First-principles data

PBEsol ΔSCF on r²SCAN+rVV10 geometries predicts that a surface Al atom (bonded to 3 O, and to Cl of the adsorbate; 0.2 Å below the adsorbate-free surface's top heavy atom) beside intact adsorbed AlCl3 on bare amorphous Al2O3 substrate (coverage 0.90 per nm²) (remark: its lab check passed, but had no case like this; one small patch, and a learned potential made the glass; partly dissociated, with a bond stretched by over 18%; a bond of the surface opens) has an EB(Al 2p3/2) − EB(substrate Al 2p3/2) of 0.47 eV.
r²SCAN ΔSCF on r²SCAN+rVV10 geometries gives an Al atom (in C4H10AlO; bonded to O and C, and to 2 Ir of the surface) of the adsorbed product of the step AlMe2(OiPr) → AlMe(OiPr)* + Me* on pristine iridium (111) substrate (coverage 0.98 per nm²) (remark: not checked against measurements; the product may have lower forms) a core-level Al 2p3/2 binding-energy shift (relative to Al bonded to O and 2 C in gaseous AlMe2(OiPr), after adding the adsorbate-free surface's work function) of -1.44 eV, an initial-state part of the Al 2p3/2 shift (relative to Al bonded to O and 2 C in gaseous AlMe2(OiPr), after adding the adsorbate-free surface's work function) of 1.56 eV and a final-state (screening) part of the Al 2p3/2 shift (relative to Al bonded to O and 2 C in gaseous AlMe2(OiPr), after adding the adsorbate-free surface's work function) of -3.00 eV.
PBEsol ΔSCF on r²SCAN+rVV10 geometries gives an Al atom (bonded to C, and to 3 Mo of the surface) of intact adsorbed AlHMe2 on pristine molybdenum (110) substrate (coverage 0.89 per nm²) (remark: not checked against measurements; partly dissociated, with a bond stretched by over 18%; at best metastable, as a reacted form is lower) a core-level Al 2p3/2 binding-energy shift (relative to Al bonded to H and 2 C in gaseous AlHMe2, after adding the adsorbate-free surface's work function) of -2.43 eV.
HSE06 ΔSCF on r²SCAN+rVV10 geometries gives a surface Al atom (bonded to 4 N; level with the adsorbate-free surface's top heavy atom) beside reacted F2 (split into 2 × F (on Al)) on bare AlN(10-10) (coverage 1.08 per nm²) (remark: its lab check passed, but had no case like this; other products may be lower) an EB(Al 2p3/2) − EB(substrate Al 2p3/2) of 0.35 eV.
HSE06 ΔSCF on r²SCAN+rVV10 geometries predicts that an Al atom (in CH4Al; bonded to H and C, and to 2 Cl of the surface) of reacted AlHMe2 (split into CH4AlCl (with Cl from the slab, on Cl) and CH3 (on Si)) on Cl-terminated Si(100)-(2×1) (one Cl per dimer atom) (coverage 0.85 per nm²) (remark: not checked against measurements; other products may be lower) has a core-level Al 2p3/2 binding-energy shift (relative to Al bonded to H and 2 C in gaseous AlHMe2) of -0.91 eV.
r²SCAN ΔSCF on r²SCAN+rVV10 geometries predicts that an Al atom (in CH3AlCl; bonded to C and Cl, and to N and Ti of the surface) of the adsorbed product of the step AlMe2Cl → AlMeCl* + Me* on bare TiN(100) (coverage 0.86 per nm²) (remark: not checked against measurements; the program warned about the relaxation's electronic state; the product may have lower forms) has a vacuum-referenced Al 2p3/2 BE shift (adsorbate-free substrate's work function added) from the vapor-phase Me2AlCl value for Al with bonds to 2 C and Cl of -4.77 eV, an initial-state part of the Al 2p3/2 shift (relative to Al bonded to 2 C and Cl in gaseous AlMe2Cl, after adding the adsorbate-free surface's work function) of -1.39 eV and a final-state (screening) part of the Al 2p3/2 shift (relative to Al bonded to 2 C and Cl in gaseous AlMe2Cl, after adding the adsorbate-free surface's work function) of -3.38 eV.
PBEsol ΔSCF on r²SCAN+rVV10 geometries predicts that an Al atom (in C4H10Al; bonded to 2 C, and to 2 O of the surface) of reacted AlEt3 (split into C4H10Al (on O) and C2H5 (on Zn)) on (0001)-oriented wurtzite-phase ZnO, surface-hydroxylated to 5.6 bridging OH groups/nm² (coverage 0.92 per nm²) (remark: not checked against measurements; the slab has an unscreened polarization field; other products may be lower) has a ΔBE(Al 2p3/2) relative to Al bound to 3 C in TEAl vapor of -2.55 eV.